Crystal  System  Functional  Remark  Zr 3d5/2 binding energy shift relative to the substrate peak [eV]
hydroxyl-covered monoclinic ZrO2(-111) with a bridging OH density of 4.5 × 10¹⁴ cm⁻²  surface Zr atom (bonded to 6 O, and to Cl of the adsorbate; 1.7 Å below the adsorbate-free surface's top heavy atom; one of 2 alike) beside intact adsorbed SiCl4, adsorbate coverage of 0.75 per nm²  PBEsol ΔSCF on r²SCAN+rVV10 geometries  its lab check passed, but had no case like this; partly dissociated, with a bond stretched by over 18%; a bond of the surface opens; less sure for a transition metal in a compound  0.16